DFT results

Calculations on the (110) face of FeCo2Pt5Ni2 (No. 10) (6.9 Å thick film) with HSE yield a workfunction of 4.73 eV.

With HSE, we obtain for the (11-20) face of Mn3N (No. 187) (5.1 Å thick film) (remark: doubtful: the result may owe much to the strain of another method's geometry) a workfunction of 3.59 eV.